BaIn2 (P6/mmm) / DFT-PBEsol / elastic Debye temperature: 179.0 K